First-principles data

Calculations on the complexation of aqueous [Si(OH)4] by C6H5NO2 to form [Si(C6H4NO2)(OH)3] with loss of H2O (ligand, in any protonation state: picolinate) with PBE0-D3(BJ)/SMD//B3LYP-D4 with no outer waters (remark: not checked against measurements, and ωB97M-V/SMD's mean absolute error on binding constants is 8.1 log units) yield a log10 of the equilibrium constant at 25 °C of -4.2. With ωB97M-V/SMD//B3LYP-D4 with 12 explicit outer waters plus a DLPNO-CCSD(T) correction found without them, we obtain for the aqueous 1:1 reaction between [Ge(OH)6]²⁻ and neutral H3PO4 yielding [Ge(HPO4)(OH)4]²⁻ with loss of 2 H2O (ligand, in any protonation state: phosphate) (remark: not checked against measurements, and ωB97M-V/SMD's mean absolute error on binding constants is 1.8 log units) a log10 of the equilibrium constant at 25 °C of 12.9. Calculations on 1:1 complex formation in water (Sb(OH)3 + NH2OH ⇄ Sb(NH2OH)(OH)3) (ligand, in any protonation state: hydroxylamine) with PBE0-D3(BJ)/SMD//B3LYP-D4 with no outer waters (remark: not checked against measurements, and ωB97M-V/SMD's mean absolute error on binding constants is 8.1 log units) yield a log10 of the equilibrium constant at 25 °C of -2.0. With r2SCAN-D4/SMD//B3LYP-D4 with 12 explicit outer waters, we obtain for the solution-phase reaction C2H5NO2 + [Ge(OH)6]²⁻ → H2O + [Ge(C2H4NO2)(OH)5]²⁻ (solvent: water) (ligand, in any protonation state: glycinate) (remark: not checked against measurements, and ωB97M-V/SMD's mean absolute error on binding constants is 1.8 log units) a log10 of the equilibrium constant at 25 °C of -0.3. Calculations on 1:1 complex formation in water (ReO3(OH)(H2O) + H4SiO4 ⇄ ReO3(H3SiO4)(H2O)2) (ligand, in any protonation state: silicate) with PBE0-D3(BJ)/SMD//B3LYP-D4 with 12 explicit outer waters (remark: not checked against measurements, and ωB97M-V/SMD's mean absolute error on binding constants is 1.8 log units; a species may have a lower form) yield a log10 of the equilibrium constant at 25 °C of -2.5. Calculations on the aqueous equilibrium [VO2F2]⁻ + HF + H2O ⇌ [VOF3(OH)(H2O)]⁻ with ωB97M-V/SMD//B3LYP-D4 with no outer waters (remark: not checked against measurements, and ωB97M-V/SMD's mean absolute error on binding constants is 8.1 log units) yield a log10 of the equilibrium constant at 25 °C of -1.2 and a standard Gibbs energy of reaction at 25 °C of 7.0 kJ/mol. With ωB97M-V/SMD//B3LYP-D4 with 12 explicit outer waters plus a DLPNO-CCSD(T) correction found without them, we obtain for the aqueous equilibrium [NbO(O2)2(H2O)2]⁻ + H2O2 ⇌ [Nb(O2)3(H2O)]⁻ + 2 H2O (ligand, in any protonation state: peroxide) (remark: not checked against measurements, and ωB97M-V/SMD's mean absolute error on binding constants is 1.8 log units) a log10 of the equilibrium constant at 25 °C of 2.6. With PBE0-D3(BJ)/SMD//B3LYP-D4 with no outer waters and a literature proton hydration energy, we obtain for the conversion of aqueous [HfCl2(OH)4]²⁻ to [HfCl3(OH)3]²⁻ and H2O by H⁺ and Cl⁻ ions (remark: not checked against measurements, and ωB97M-V/SMD's mean absolute error on binding constants is 8.1 log units) a log10 of the equilibrium constant at 25 °C of 12.8. Calculations on the complexation of aqueous [GeF2(OH)2(H2O)2] by HF to form [GeF3(OH)(H2O)2] with loss of H2O with ωB97M-V/SMD//B3LYP-D4 with 12 explicit outer waters (remark: not checked against measurements, and ωB97M-V/SMD's mean absolute error on binding constants is 1.8 log units) yield a log10 of the equilibrium constant at 25 °C of 5.6 and a standard Gibbs energy of reaction at 25 °C of -31.7 kJ/mol. Calculations on the aqueous equilibrium [Mo(OH)4(H2O)2] + Cl⁻ + H⁺ ⇌ [MoCl(OH)3(H2O)2] + H2O with r2SCAN-D4/SMD//B3LYP-D4 with no outer waters and a literature proton hydration energy (remark: not checked against measurements, and ωB97M-V/SMD's mean absolute error on binding constants is 8.1 log units) yield a log10 of the equilibrium constant at 25 °C of 14.3. With ωB97M-V/SMD//B3LYP-D4 with 12 explicit outer waters, we obtain for the solution-phase reaction C4H6O5 + [MoO4]²⁻ → H2O + [MoO2(C4H3O5)(OH)]²⁻ (solvent: water) (ligand, in any protonation state: L-malate) (remark: not checked against measurements, and ωB97M-V/SMD's mean absolute error on binding constants is 1.8 log units) a log10 of the equilibrium constant at 25 °C of 7.0 and a standard Gibbs energy of reaction at 25 °C of -40.0 kJ/mol. Calculations on the complexation of aqueous [Hf(OH)4(H2O)2] by NH2OH to form [Hf(NH2O)(OH)3(H2O)2] with loss of H2O (ligand, in any protonation state: hydroxylamine) with ωB97M-V/SMD//B3LYP-D4 with 12 explicit outer waters (remark: not checked against measurements, and ωB97M-V/SMD's mean absolute error on binding constants is 1.8 log units) yield a log10 of the equilibrium constant at 25 °C of 5.6 and a standard Gibbs energy of reaction at 25 °C of -31.9 kJ/mol. With ωB97M-V/C-PCM//B3LYP-D4 with no outer waters, we obtain for the complexation of aqueous [Si(C2H3O2)(OH)3] by C2H4O2 to form [Si(C2H3O2)2(OH)2] with loss of H2O (ligand, in any protonation state: acetate) (remark: not checked against measurements, and ωB97M-V/SMD's mean absolute error on binding constants is 8.1 log units) a log10 of the equilibrium constant at 25 °C of -4.9. With PBE0-D3(BJ)/SMD//B3LYP-D4 with 12 explicit outer waters, we obtain for the aqueous equilibrium [VO2(H2O)4]⁺ + H2O2 ⇌ [VO(O2)(H2O)4]⁺ + H2O (ligand, in any protonation state: peroxide) (remark: not checked against measurements, and ωB97M-V/SMD's mean absolute error on binding constants is 1.8 log units) a log10 of the equilibrium constant at 25 °C of 6.6. Calculations on the aqueous equilibrium [TaO(OH)3(H2O)2] + H2O2 ⇌ [Ta(O2)(OH)3(H2O)2] + H2O (ligand, in any protonation state: peroxide) with LC-ωPBE-D3(BJ)/SMD//B3LYP-D4 with no outer waters (remark: not checked against measurements, and ωB97M-V/SMD's mean absolute error on binding constants is 8.1 log units) yield a log10 of the equilibrium constant at 25 °C of 6.0. Calculations on the reaction [GeCl2(OH)3]⁻ + Cl⁻ + H⁺ ⇌ [GeCl3(OH)2]⁻ + H2O in aqueous solution with r2SCAN-D4/SMD//B3LYP-D4 with no outer waters and a literature proton hydration energy (remark: not checked against measurements, and ωB97M-V/SMD's mean absolute error on binding constants is 8.1 log units) yield a log10 of the equilibrium constant at 25 °C of 3.9.